formula  space group  case  theory  remark  result  measured
tetragonal Cr3Ni12Zn  P4/mmm, no. 123  substitutional Pd on the Ni site (site 1 of 5), doped with 4.17% palladium  DFT (r2SCAN)  -  unit cell dimension a 3.549 Å; c 14.12 Å; average distance from the dopant site to its 12 nearest neighbors 2.551 Å; change in average atomic volume 1.573 %  -
tetragonal W2B  I4/mcm, no. 140  substitutional Sr on the W site, 1-in-16 replacement  DFT (r2SCAN)  -  electronic DOS in a window of about ±0.4 eV centered on the Fermi energy 0.477 states/eV per atom  -
rhombohedral CaMg2Pt9  R-3m, no. 166  neutral Pt vacancy defect (12-fold site), supercell size: 36 atoms  hybrid DFT (HSE06)  -  electronic DOS in a window of about ±0.4 eV centered on the Fermi energy 0.452 states/eV per atom  -
tetragonal Ta4WMo5  P4/mmm, no. 123  neutral Ta vacancy defect (site 2 of 2), supercell size: 40 atoms  SG4  -  electronic DOS in a window of about ±0.4 eV centered on the Fermi energy 0.687 states/eV per atom  -
YPt2Ga  P63/mmc  -  DFT (PBEsol)  without LO-TO splitting  top zone-centre optical mode 196 cm⁻¹  -
hexagonal Bi  P6_3/mmc, no. 194  (10-10) surface plane, d_slab = 9.3 Å  PET-OMat-S (machine-learned potential)  -  E_surf 0.33 J/m^2  Bi (phase not stated): mean surface energy 0.55 J/m² (523 K)
Sc3CoCu2  Cmmm  -  DFT (r2SCAN)  -  electronic DOS in a window of about ±0.2 eV centered on the Fermi energy 0.626 states/eV per atom; DOS spin polarization near EF 1.68 %; largest atomic spin magnetic moment 1.068 μB  -
NdY3S6  P21/m  (001) surface, 10.6 Å film  DFT (PBEsol)  -  mean nearest-neighbour (NN) spacing 2.646 Å; film thickness (nucleus to nucleus) 9.709 Å; separation of the closest pair of atoms 2.518 Å  -
tetragonal Ti4FeZn  P4/mmm, no. 123  (110) surface plane, d_slab = 10.4 Å  hybrid DFT (HSE06)  -  calculated band gap 0.00 eV  -
TlCuBiCl6  C2  -  GAM  -  calculated band gap 0.38 eV  -
triclinic Mg3BeCd2Se6  P1, no. 1  -  SCAN  doubtful: it includes the strain energy of another functional's geometry  ΔH_mix relative to Be2CdSe3 (Cc) and Mg2CdSe3 (Cc) 14.02 meV per atom  -
monoclinic Hf6ZrNbN8  C2, no. 5  -  OFR2  doubtful: it includes the strain energy of another functional's geometry  E_f -1.91 eV atom⁻¹  -
Nb5Si3  Fmmm  W substituting for Nb (4-fold site), 1 in 20  r²SCAN-L  -  electronic DOS in a window of about ±0.4 eV centered on the Fermi energy 0.455 states/eV per atom  -
CoPd  -  (0001) film, about 8 Å thick ({111} on the underlying cubic axes), with Ag for the outermost Pd  DFT (LDA)  -  electronic DOS in a window of about ±0.2 eV centered on the Fermi energy 0.664 states/eV per atom; DOS spin polarization near EF -45.24 %; largest atomic spin magnetic moment 1.607 μB  -
rhombohedral Ba3SbO6  R-3, no. 148  substitutional Bi on the Sb site, 1-in-4 replacement  rev-vdW-DF2  -  electronic DOS in a window of about ±0.4 eV centered on the Fermi energy 0.929 states/eV per atom  -
Ti6SnSb2  P-62m  (10-10) surface, 18.6 Å film  DFT (LDA)  -  electronic DOS in a window of about ±0.2 eV centered on the Fermi energy 1.037 states/eV per atom  -